Calculations on a (100) slab of Cs2N3Br (P4/mbm) (12.5 Å thick film) with WC (remark: doubtful: it includes the strain energy of another functional's geometry) yield a surface formation energy of 0.1 J m-2.
Calculations on La5Ge2Te (Fmmm) with BEEF-vdW yield a N(E) within ~0.4 eV of E_F of 1.186 states/eV per atom.
Calculations on SrCaAuZn (Amm2) with r²SCAN-L (remark: doubtful: it includes the strain energy of another functional's geometry) yield a formation energy of -0.5 eV atom⁻¹.
Calculations on a (100) slab of TaNbSn (I4mm) (3.5 Å thick film) with r2SCAN yield a surface formation energy of 2.1 J m-2.
With AM05, we obtain for a neutral B interstitial defect in Ca2Rh3As (R-3m) (supercell size: 24 atoms, reference: pure elements) (remark: doubtful: it includes the strain energy of another functional's geometry) a defect formation energy of 1.3 eV.
With r2SCAN, we obtain for neutral Si on the Ge site (next to 4 Ge, 5 Pd and 1 Zr) in ZrPd3Ge3Si (Pm) (supercell size: 32 atoms, reference: pure elements) a defect formation energy of -0.1 eV.
Calculations on TiNbMnRu (F-43m) with PBEsol (remark: without LO-TO splitting) yield a top zone-centre optical mode of 261 cm-1.
With HSE06, we obtain for Pb substituting for Ge in Sr2Pt3Al4Ge (P-4m2) (1 in 4) a substitution energy of 0.8 eV.